1. Ba₂CaFeO₆ (barium calcium iron oxide) (Fm3̄m, no. 225), (110) slab, slab thickness = 11.5 Å: HSE E_vac − E_VBM 4.7 eV